Simulation summary

intermediate in the aqueous oxidation of the Si-H bond of Si(OSiH3)(SiH3)2-H (a cluster model of silicon's native oxide) by ClO⁻, 3 further explicit waters, etchant at 1 mol/L, multistep oxidation; at this point: adduct by B3LYP-D4/C-PCM => distance between the central Si and the leaving H 1.494 Å
the intermediate in the aqueous cleavage of the Si-H bond of SiH(SiH3)2-H (a cluster model of silicon) by HF, 2 further explicit waters, etchant at 1 mol/L, associative path; at this point: adduct by B3LYP-D4/C-PCM => distance between the central Si and the leaving H 1.504 Å, internuclear separation R(Si–F) of the new bond 1.779 Å, bond angle between the newly attached and departing groups 90 degrees
the transition state of the gas-phase abstraction SiH(N(CH3)2)3 + NH2 → Si(N(CH3)2)3 + NH3, doublet path by ωB97X-D3(BJ) => interatomic distance R(Si-H) of the cleaving bond 1.62 Å, Mayer bond order of the breaking Si–H bond 0.70, r(N–H) for the bond being formed 1.46 Å, MBO of the forming N–H bond 0.35
third transition state in the aqueous cleavage of the Si-H bond of SiH(GeH3)(OH)-H (a cluster model of SiGe) by OH⁻, 3 further explicit waters, etchant at 1 mol/L, associative path; at this point: H transfer by B3LYP-D4/C-PCM => distance between the central Si and the leaving H 3.454 Å, imaginary frequency magnitude 1180 cm-1
intermediate in the aqueous cleavage of the Si-H bond of Si(OH)-H on an edge of a ten-atom cage cut from silicon and capped with H, as on a (100) face (a cluster model of silicon) by F⁻ with NH4⁺, 3 further explicit waters, etchant at 1 mol/L, its parts already together, associative path; at this point: adduct by B3LYP-D4/C-PCM => distance between the central Si and the leaving H 1.545 Å, internuclear separation R(Si–F) of the new bond 1.908 Å, bond angle between the newly attached and departing groups 175 degrees
third transition state in the aqueous cleavage of the Si-H bond of SiH(OH)2-H by OH⁻, 3 further explicit waters, etchant at 1 mol/L, associative path; at this point: H transfer by B3LYP-D4/C-PCM => distance between the central Si and the leaving H 3.421 Å, imaginary frequency magnitude 1238 cm-1
gas-phase adduct of MoCl4 with SiHCl3 preceding oxidative addition to form MoH(SiCl3)Cl4, triplet by ωB97X-D3(BJ) => Si–H separation for the bond that undergoes scission in the reaction 1.46 Å, Mayer bond order (MBO) of the Si–H bond cleaved during the reaction 0.94, Mo–Si distance (bond formed in the reaction) 3.78 Å, Mayer bond order for the molybdenum–silicon bond established in the course of the reaction 0.00, Mo–H distance (bond formed in the reaction) 3.44 Å, Mayer bond order for the molybdenum–hydrogen bond established in the course of the reaction 0.00
the transition state of the gas-phase protolysis SiH3N(CH3)2 + CH3CH2OH → SiH2(N(CH3)2)(OCH2CH3) + H2, singlet path by ωB97X-D3(BJ) => interatomic distance R(Si-H) of the cleaving bond 1.78 Å, Mayer bond order of the breaking Si–H bond 0.52, interatomic distance R(H-O) of the cleaving bond 1.13 Å, Mayer bond order of the breaking H–O bond 0.52, r(Si–O) for the bond being formed 1.86 Å, MBO of the forming Si–O bond 0.62
the second transition state in the aqueous oxidation of the Si-H bond of SiH(GeH3)2-H (a cluster model of SiGe) by H2O2 with HF, 3 further explicit waters, etchant at 1 mol/L, its parts already together, multistep oxidation; at this point: H-O forms, Si-H breaks and O-O breaks by B3LYP-D4/C-PCM => distance between the central Si and the leaving H 1.543 Å, imaginary frequency magnitude 548 cm-1
second intermediate in the aqueous oxidation of the Si-H bond of Si(SiH3)2(OH)-H (a cluster model of silicon) by H2O2 with HCl, 3 further explicit waters, etchant at 1 mol/L, its parts already together, multistep oxidation; at this point: adduct by B3LYP-D4/C-PCM => distance between the central Si and the leaving H 1.477 Å